Calculated properties

## MgPd4Zn2Ga in #123, neutral V_Ga defect, 32 atoms per supercell
vdW-DF-cx results
average DOS within approximately ±0.4 eV of the Fermi level: 0.263 states/eV per atom